First-principles data

An O atom (bonded to 1 In, 1 Ga and 1 Zn; 2.71 Å from the defect) at an O vacancy (charge 0; the missing O was bonded to 1 In, 1 Ga and 1 Zn; nearest metals Zn at 1.6 Å, Ga at 1.8 Å, In at 2.5 Å, Zn at 2.6 Å and In at 3.1 Å) in underdense amorphous InGaZnO4 of density 5.24 g/cm³ was studied in DFT (r2SCAN) (remark: such values missed their lab check; a learned potential made the glass), where its quadrupole coupling C_Q of ¹⁷O equals 4.70 MHz and its field-gradient asymmetry η equals 0.60.